VPd2Pt in P21/m
functional: r2SCAN meta-GGA
electric field gradient V_zz at V: 2.62 ×10²¹ V/m²
η of the EFG at V: 0.77
V quadrupolar coupling constant C_Q (absolute value): 3.30 MHz
highest NQR transition frequency for V: 0.662 MHz